PbCu6O8 (Fm-3m): theory against experiment

Density
- calculated, r2SCAN+U+rVV10: 6.04 g/cm³
- calculated, r2SCAN meta-GGA: 6.04 g/cm³
- calculated, r2SCAN+U: 5.99 g/cm³
- expt.: 6.1 g/cm³ (murdochite, calculated from unit cell, X-ray)